Calculated properties

[r2SCAN-D4//ωB97X-D3(BJ)] the gas-phase dissociation Hf(MeCp)(NMe2) → Hf(MeCp) + NMe2 (remark: not checked against measurements; a ground state's spin is unsure): BDE(0 K) = 3.75 eV